Simulation summary

With RPBE, we obtain for GaSb (F-43m) (in shear on (111) along [-1-12], other stresses relaxed) (remark: the same calculation in r2SCAN missed its lab check) an ideal shear strength (first maximum of the true stress) of 5.18 GPa.

With rev-vdW-DF2 with HSE06 band edges, we obtain for an Ir_Zn center in ordered Mg0.125Zn0.875Se (F-43m, no. 216) (at the 4b lattice site of an ordered alloy, with 4 selenium neighbours averaging 2.47 Å from the site, atoms exchanged with the pure elemental phases) (remark: not checked against measurements) a formation energy for EF in the middle of the band gap of 3.80 eV and a favoured charge state with the Fermi energy at the middle of the band gap of 0.00 e.

With LAK on r²SCAN geometries, we obtain for an In atom (neighbours O at 2.11, 2.12, 2.16 and 2.21 Å; H at 1.92 Å; nearest metal Zn at 2.99 Å; 1.92 Å from the defect) at an O vacancy holding one H (charge 0; as H on metal; the missing O was bonded to 1 In, 1 Ga and 1 Zn; nearest metals In at 2.0 Å, Zn at 2.2 Å, Ga at 2.4 Å, Zn at 3.1 Å and Zn at 3.2 Å) in a-In–Ga–Zn–O with cation ratio In:Ga:Zn = 1:1:2 (remark: a learned potential made the glass; it may ionize in a larger cell; this form is never the stable one in HSE06) a spin-up minus spin-down s-electron count in the atomic PAW sphere of 0.054 electrons, an atomic p spin population (PAW sphere) of 0.034 electrons and a spin-up minus spin-down d occupation in the atom's PAW sphere of 0.004 electrons.

With r²SCAN+rVV10, we obtain for an N atom (bonded to 3 C; one of 2 alike) of intact adsorbed 1,3-dimethylimidazol-2-ylidene on clean Co(0001) surface (coverage 1.19 × 10¹⁴ cm⁻²) a distance from N to its nearest bonded C neighbour of 1.37 angstrom, a longest N–C bond length of 1.44 angstrom and a vertical distance above the highest heavy atom of the adsorbate-free surface of 3.2 angstrom.

With r²SCAN on r²SCAN+rVV10 geometries, we obtain for the reaction Si-H + HCl → Si-Cl + H2 of one molecule with one Si-H bond in hydrogenated silicon-rich silicon nitride (SRN, a-SiN:H, H atomic fraction 13%) represented by Si52N56H16 (typical Si–H bond (1.49 Å), Si coordinated by 1 H + 1 N + 2 Si, leaving H bonded to 1 Si) (remark: not checked against measurements; the glass is a bond-switching model) a reactant complex energy with respect to the isolated molecule and the empty glass of 0.21 eV.

With r²SCAN+rVV10, we obtain for tetragonal (P4mm) KNbO3(001) sandwiched between short-circuited Rh(001) electrodes (monodomain ferroelectric of 16 cation planes, NbO2 facing the bottom electrode and KO the top, fcc Rh epitaxially strained to it, atomically sharp interfaces, up-polarized after the down state reversed spontaneously) (remark: the same calculation in HSE06 missed its lab check; a band edge is near the Fermi level in r2SCAN+rVV10, so carriers may spill into the film) an electron barrier height for polarization directed away from the interface of 0.21 eV, an electron barrier Φe at the interface with positive bound polarization charge of 0.12 eV, a p-type Schottky barrier with polarisation pointing away from the interface of 1.77 eV and a Φp (P pointing toward the interface) of 1.86 eV.

Calculations on Sc/F co-doped SrZrO3 perovskite (1 Sc replacing Zr and 1 F replacing O per 8 f.u.) (most favorable arrangement found, cell and ions relaxed, space group P1, referred to pseudo-cubic axes a ≤ b ≤ c) with PBEsol on r²SCAN+rVV10 geometries (remark: this method missed its lab check) yield a high-frequency dielectric constant along a of 4.58, a relative permittivity at optical frequencies for E ∥ b of 4.59 and a c-axis electronic dielectric constant of 4.46.

Calculations on a single Mn adatom on the bare wurtzite ZnO(10-10) surface (unreacted on the surface) with HSE06+D3(BJ)//r²SCAN+rVV10 (remark: the same calculation in r2SCAN+rVV10 missed its lab check; the intact adatom is only metastable) yield an energy required to remove the adatom from the surface to vacuum as a free atom of 1.96 eV.

With r²SCAN-D4/SMD//B3LYP-D4 with no outer waters, we obtain for the aqueous conversion of [Ca(C2HO4)(H2O)6]⁺ (dodecahedral, singlet, ligand bound by 2 carboxyl O, protonated at carboxyl O) to [Ca(C2HO4)(H2O)5]⁺ (pentagonal bipyramidal, singlet, ligand bound by 2 carboxyl O, protonated at carboxyl O) (balanced by liquid water; ligand, in any protonation state: oxalate) (remark: not checked against measurements) a standard Gibbs energy change at 25 °C of 0.7 kJ/mol.

Calculations on the reaction 2 Ni(CH2CHCH2)Cp(g) + 7 [Al(CH3)2Cl]2(g) + 17/2 H2(g) → Ni2Al3(s) + 2 Al(CH2CHCH2)(CH3)2(g) + 2 AlCp(g) + 7 Al(CH3)Cl2(g) + 17 CH4(g) with rev-vdW-DF2 (remark: this method missed its lab check, putting depositions too far uphill) yield a ZPE-uncorrected reaction energy (electronic energies only) of -3.86 eV, a Gibbs reaction energy at 200 °C, all gases at 1 bar each of -9.67 eV, a Gibbs reaction energy at 300 °C, all gases at 1 bar each of -11.05 eV and a Gibbs reaction energy at 400 °C, all gases at 1 bar each of -12.36 eV.

Calculations on the sublimation 1/2 In2(C8H15N2)2(Me)4(s) → InC10H21N2(g) (C8H15N2 has SMILES CC(C)(C)N=C1CCC[N-]1) (molecular crystal, space group P21/c, 4 formula units per primitive cell, hypothetical packing copied from the Al analogue) with r²SCAN+rVV10//rev-vdW-DF2 (remark: the same calculation in rev-vdW-DF2 missed its lab check on differences between like compounds; the real compound may be bridged, and far less volatile) yield a vibrationless sublimation energy Δ_subE at 0 K of 116.1 kJ/mol and an estimated sublimation enthalpy ΔH_sub at 298 K (static ΔE_sub − 2RT) of 111.2 kJ/mol.

With PW6B95-D3(BJ)//ωB97X-D3(BJ), we obtain for the entrance-channel complex of the gas-phase RuCl2(CO)2 + CH3OH → RuH(CH3O)Cl2(CO)2 oxidative addition (in the singlet electronic state) (remark: not checked against measurements) an enthalpy relative to the separated reactants at 298 K of -116.4 kJ/mol.

Calculations on the gas-phase reaction Ru(dmbd)(CO)2 + Si(CH3)(OSiH3)3 → Ru(Si(OSiH3)3)(dmbd)(CH3)(CO)2 (second reactant: a molecular model of a methyl; surface modeled: a low-k organosilicate; dmbd: 2,3-dimethylbutadiene) with PW6B95-D3(BJ)//ωB97X-D3(BJ) (remark: not checked against measurements; part of the path wasn't followed, so the barrier may be higher) yield a 298 K activation enthalpy for the singlet channel measured from the separated-reactant asymptote of 27.2 kJ/mol.

With PBEsol on r²SCAN geometries, we obtain for Os on Sc's site in ScAl (Pm-3m) (rich limits set by the pure elements or spontaneous vacancies, ignoring other compounds) (remark: not checked against measurements) a solution energy of Os under Sc-rich conditions, relative to bulk Os of 1.25 eV and a solution energy of Os under Al-rich conditions, relative to bulk Os of 0.31 eV.

With HISS, we obtain for O_i near the m-HfO2(001)/a-SiO2 interface (0.3 Å into the monoclinic HfO2 from interface 2, bonded to 2 O at charge +2, bonded to 2 Hf + 1 Si at charge -2) (remark: one site in one model; the same calculation in HSE06 missed its lab check) a defect level (0/-2) measured from the valence band edge of monoclinic HfO2 of 3.11 eV.

Calculations on the gas-phase reaction MoO2(acac)2 + cyclo[NHSiH2NHSiH2] → MoO2(cyclo[NSiH2NHSiH2])(acac) + Hacac (second reactant: a molecular model of a silazane ring of two Si; surface modeled: silicon nitride; Hacac: acetylacetone (enol), acac: acetylacetonate) with ωB97M-V//ωB97X-D3(BJ) (ωB97X-V for some structures) yield a quantum tunnelling correction factor at 100 °C from the Eckart model for the highest transition state of 1, a quantum tunnelling correction factor at 200 °C from the Eckart model for the highest transition state of 1, a quantum tunnelling correction factor at 300 °C from the Eckart model for the highest transition state of 1 and a quantum tunnelling correction factor at 400 °C from the Eckart model for the highest transition state of 1.

Calculations on the band of the O-H stretch of hydrogen-bonded OH bonded to Ga (one mode per cell) at the reacting site after the step O-H* + Si(OEt)4 → O-Si(OEt)3* + EtOH on InGaZnO4 (amorphous, surface OH: 6.9 nm⁻²) (supercell cross-section 1.2 nm²) with r²SCAN+rVV10 (remark: such values missed their lab check in r2SCAN+rVV10; one small patch, and a learned potential made the glass; the product may have lower forms) yield a harmonic frequency of 3636 cm⁻¹ and a harmonic frequency ω of the deuterated analog (D for H) of 2648 cm⁻¹.

With a mean-field microkinetic model on optB88-vdW//rev-vdW-DF2 (worse than guessing on published processes), we obtain for thermal ALD of RuAl on Al-terminated RuAl(100) from RuH2(PF3)4, then Al(CH3)3 (doses: 10 Pa for 2 s then 100 Pa for 10 s, with 5 s purges) (remark: this model missed its lab check; growth from the precursor alone may be false; no growth of RuAl, with solid AlP favoured; that may be false, as this functional puts deposition too far uphill; not yet steady) a net Al atom uptake per ALD cycle at 300 °C of 0.058 atoms/nm² and a net Ru atom uptake per ALD cycle at 300 °C of 0.00 atoms/nm².

With hybrid DFT (HSE06), we obtain for La on Al's site next to interstitial Cu in α-Al2O3 (R-3c) (charge 0, spin 1/2, about C1 symmetry, nucleus: O with 3 Al at 1.78 to 1.92 Å and 1 Cu at 1.95 Å, 1.95 Å from the atom with the most spin) (remark: this charge is never the stable one) an isotropic hyperfine interaction with the oxygen-17 nucleus of -174 MHz, an axial component of the ¹⁷O hyperfine tensor, (A∥ − A_iso)/2 of -22.1 MHz, a nuclear quadrupole coupling constant of ¹⁷O of 2.37 MHz, a ηQ of 0.88, a spin density integrated over the atom's Voronoi cell of 0.143 electrons and a site-projected net spin of s character (PAW sphere) of 0.019 electrons.

Calculations on gaseous Sn(dmae)2 (name: bis(2-dimethylaminoethoxo)tin) with binary-encounter-Bethe (BEB) theory on Hartree-Fock orbitals with an ωB97M-V threshold (remark: not checked against measurements) yield a position of the maximum in the electron ionisation cross-section of 77 eV.

With r²SCAN+rVV10, we obtain for an N atom (in a molecule with no bond to the surface; bonded to 2 C and Ta; one of 5 alike) of intact adsorbed Ta(NMe2)5 on α-cristobalite SiO2(101) with 4.9 single silanols per nm² (coverage 0.61 per nm²) (remark: at best metastable, as a reacted form is lower) a bond length d(N-C) of 1.45 angstrom, a bond length d(N-Ta) of 2.03 angstrom and a vertical distance above the highest heavy atom of the adsorbate-free surface of 5.4 angstrom.

With DFT (r2SCAN), we obtain for a Ga atom (bonded to 5 O; to 6 O without the defect; 2.82 Å from the defect) at an O vacancy with one H 2.3 Å away (charge -1; as H on metal; the missing O was bonded to 2 In and 2 Ga; the metals nearest to the vacant site are In at 1.8 Å, Ga at 2.2 Å, In at 2.4 Å, Ga at 2.4 Å and In at 2.8 Å) in a-In–Ga–Zn–O with cation ratio In:Ga:Zn = 3:2:1 (remark: such values missed their lab check; a learned potential made the glass; metals trap two of the electrons, and in HSE06 such forms are almost never as stable as charge +1) a gallium-71 quadrupolar coupling C_Q of 26.4 MHz and an asymmetry parameter η of the electric field gradient tensor of 0.15.

With LAK on r²SCAN geometries, we obtain for a Ga atom (bonded to 4 O; 3.99 Å from the defect) at interstitial H (charge -1; as H on metal; nearest metals Ga at 1.5 Å, Zn at 2.1 Å, Ga at 2.7 Å, Zn at 2.9 Å and Ga at 3.1 Å) in amorphous Ga-Zn oxide (Ga:Zn = 1:1) (remark: such values missed their lab check; a learned potential made the glass; usually not the lowest form at this charge; includes a lasting rearrangement of the glass) a gallium-71 quadrupolar coupling C_Q of 10.8 MHz.

Calculations on a nearest-neighbor Ga_Si–Se_Si pair in diamond cubic silicon (Fd-3m, no. 227) (charge 0, spin 1/2, about C3v symmetry, nucleus: Si with 4 Si at 2.36 Å, 4.49 Å from the atom with the most spin, mean of 3 alike) with DD-PBE0 on HSE06 geometries (remark: probably depends on the cell's size) yield a spin density integrated over the atom's Voronoi cell of 0.001 electrons.